{"formula": "AgNi2PdSn2", "sg": "#65", "xc": "r²SCAN", "minimum optical phonon frequency ω_min at the Γ point (imaginary modes negative) [cm-1]": 34.02}
{"formula": "AsLiSr", "sg": "#194", "xc": "optB88-vdW", "minimum optical phonon frequency ω_min at the Γ point (imaginary modes negative) [cm-1]": 89.24}
{"formula": "CaNi", "sg": "#194", "xc": "GGA-PBEsol", "remark": "doubtful", "minimum optical phonon frequency ω_min at the Γ point (imaginary modes negative) [cm-1]": 49.22}
{"formula": "N2O8SnSr", "sg": "#12", "xc": "r²SCAN+D3(BJ)-ATM", "minimum optical phonon frequency ω_min at the Γ point (imaginary modes negative) [cm-1]": -114.7, "ε_∞ (isotropic average)": 3.210, "long-wavelength refractive index n_∞ averaged over polarisation directions": 1.792}
{"formula": "O6OsRuSr", "sg": "#149", "xc": "HSE", "minimum optical phonon frequency ω_min at the Γ point (imaginary modes negative) [cm-1]": 63.21}
{"formula": "AlBP2", "sg": "#156", "case": "+0.5% uniaxial strain along [1-100]", "xc": "GGA-PBEsol", "minimum optical phonon frequency ω_min at the Γ point (imaginary modes negative) [cm-1]": 119.3, "average κ_L at 300 K [W/m·K]": 53.37, "κ_ph(300 K) perpendicular to the c axis [W/m·K]": 55.91, "lattice thermal conductivity parallel to c (300 K) [W/m·K]": 48.29, "average lattice thermal conductivity of the isotopically pure crystal at 300 K [W/m·K]": 54.11}
{"formula": "CdS2SeZn2", "sg": "#160", "xc": "Stillinger-Weber (force field)", "minimum optical phonon frequency ω_min at the Γ point (imaginary modes negative) [cm-1]": 75.82}
{"formula": "GaNb", "sg": "#63", "xc": "HSE", "minimum optical phonon frequency ω_min at the Γ point (imaginary modes negative) [cm-1]": 87.92}
{"formula": "GeMgO6Sc2", "sg": "#164", "case": "+1.6% biaxial strain in the (0001) plane", "xc": "r²SCAN", "minimum optical phonon frequency ω_min at the Γ point (imaginary modes negative) [cm-1]": 65.79}
{"formula": "SbTe2", "sg": "#12", "xc": "PET-OMat-S (machine-learned potential)", "minimum optical phonon frequency ω_min at the Γ point (imaginary modes negative) [cm-1]": 43.67}
{"formula": "β-beryllium monoxide", "xc": "r²SCAN", "minimum optical phonon frequency ω_min at the Γ point (imaginary modes negative) [cm-1]": 188.8, "ε_∞ (isotropic average)": 2.878, "long-wavelength refractive index n_∞ averaged over polarisation directions": 1.696, "optical birefringence (extraordinary minus ordinary)": -0.014, "experimental value": "BeO (alpha, P63mc): electronic permittivity = 3 (300 K, approximate); BeO (bromellite, P63mc): size of the birefringence = 0.015 (at 589 nm); BeO (hexagonal, P63mc): refractive index = 1.72 (at 589 nm)"}
{"formula": "scheelite-type hafnium germanate", "case": "+2.4% uniaxial strain along [100]", "xc": "r²SCAN", "minimum optical phonon frequency ω_min at the Γ point (imaginary modes negative) [cm-1]": 139.0, "ε_∞ (isotropic average)": 4.364, "long-wavelength refractive index n_∞ averaged over polarisation directions": 2.089}
{"formula": "Cs4Na2Li2TeSe3", "sg": "Fmm2", "xc": "r²SCAN", "minimum optical phonon frequency ω_min at the Γ point (imaginary modes negative) [cm-1]": 37.01}
{"formula": "AlMn4Tl", "sg": "#65", "xc": "r²SCAN", "minimum optical phonon frequency ω_min at the Γ point (imaginary modes negative) [cm-1]": 114.8}
{"formula": "double perovskite Ba2ScNbO6", "sg": "Fm-3m", "case": "at 8 GPa", "xc": "r²SCAN", "minimum optical phonon frequency ω_min at the Γ point (imaginary modes negative) [cm-1]": 98.10, "average κ_L at 300 K [W/m·K]": 9.133, "average lattice thermal conductivity of the isotopically pure crystal at 300 K [W/m·K]": 9.166}
{"formula": "C2NaS2", "sg": "#12", "xc": "GGA-PBEsol", "minimum optical phonon frequency ω_min at the Γ point (imaginary modes negative) [cm-1]": 62.97, "ε_∞ (isotropic average)": 5.088, "long-wavelength refractive index n_∞ averaged over polarisation directions": 2.256}
{"formula": "tantalum monophosphide (TaP)", "sg": "#109", "xc": "r²SCAN", "minimum optical phonon frequency ω_min at the Γ point (imaginary modes negative) [cm-1]": 142.2}
{"formula": "V3AgCu", "sg": "I4mm", "xc": "PET-OMat-S (machine-learned potential)", "minimum optical phonon frequency ω_min at the Γ point (imaginary modes negative) [cm-1]": 113.1}
{"formula": "NiAs-type MgTe", "sg": "P63/mmc", "case": "+1.5% biaxial strain in the (11-20) plane", "xc": "AM05", "minimum optical phonon frequency ω_min at the Γ point (imaginary modes negative) [cm-1]": 88.82, "ε_∞ (isotropic average)": 9.050, "long-wavelength refractive index n_∞ averaged over polarisation directions": 3.008}
{"formula": "CuGaNi2", "sg": "#123", "case": "+6.75% shear strain between [110] and [001]", "xc": "PET-OMat-S (machine-learned potential)", "minimum optical phonon frequency ω_min at the Γ point (imaginary modes negative) [cm-1]": 147.6}
{"formula": "AgCu2I4", "sg": "#111", "case": "+2.4% biaxial strain in the (001) plane", "xc": "GGA-PBEsol", "minimum optical phonon frequency ω_min at the Γ point (imaginary modes negative) [cm-1]": 43.86}
{"formula": "Ru2WZn", "sg": "#225", "case": "at 5 GPa", "xc": "GGA-PBEsol", "minimum optical phonon frequency ω_min at the Γ point (imaginary modes negative) [cm-1]": 145.4}
{"formula": "Ru3Sb2", "sg": "#164", "xc": "HSE", "minimum optical phonon frequency ω_min at the Γ point (imaginary modes negative) [cm-1]": 111.8}
{"formula": "InGa2AlAs4", "sg": "P-42m", "xc": "GGA-PBEsol", "minimum optical phonon frequency ω_min at the Γ point (imaginary modes negative) [cm-1]": 57.72, "average κ_L at 300 K [W/m·K]": 19.71, "κ_ph(300 K) perpendicular to the c axis [W/m·K]": 19.46, "lattice thermal conductivity parallel to c (300 K) [W/m·K]": 20.21, "average lattice thermal conductivity of the isotopically pure crystal at 300 K [W/m·K]": 19.85}
{"formula": "BiInSe3", "sg": "#160", "case": "at 3 GPa", "xc": "rVV10", "minimum optical phonon frequency ω_min at the Γ point (imaginary modes negative) [cm-1]": 48.18}
{"formula": "BaLi2O4Zr", "sg": "#121", "xc": "HSE", "minimum optical phonon frequency ω_min at the Γ point (imaginary modes negative) [cm-1]": 139.2}
{"formula": "KScS2", "sg": "R-3m", "xc": "SOGGA", "minimum optical phonon frequency ω_min at the Γ point (imaginary modes negative) [cm-1]": 119.4}
{"formula": "AlTa4W5", "sg": "#123", "xc": "GGA-PBEsol", "minimum optical phonon frequency ω_min at the Γ point (imaginary modes negative) [cm-1]": 47.89}
{"formula": "thortveitite-type dicalcium diarsenate", "xc": "r²SCAN", "minimum optical phonon frequency ω_min at the Γ point (imaginary modes negative) [cm-1]": -59.21, "ε_∞ (isotropic average)": 2.888, "long-wavelength refractive index n_∞ averaged over polarisation directions": 1.699}
{"formula": "BiEu2Sb2", "sg": "#71", "xc": "MACE-MPA-0 (machine-learned potential)", "minimum optical phonon frequency ω_min at the Γ point (imaginary modes negative) [cm-1]": 48.68}
{"formula": "TiAg2", "sg": "P6/mmm", "xc": "MACE-MPA-0 (machine-learned potential)", "minimum optical phonon frequency ω_min at the Γ point (imaginary modes negative) [cm-1]": -29.77}
{"formula": "WSe3", "sg": "Pm-3m", "case": "+2.4% biaxial strain in the (001) plane, other dimensions held", "xc": "PET-OMAD-S (machine-learned potential)", "minimum optical phonon frequency ω_min at the Γ point (imaginary modes negative) [cm-1]": -73.82}